transition state for the gas-phase silylation reaction AlH(CH3)2 + Si2H6 → Al(SiH3)(CH3)2 + SiH4, along the singlet reaction coordinate by ωB97X-D3(BJ) -> Si-H distance (forming bond) 1.68 Å, Si-H Mayer bond order (forming bond) 0.45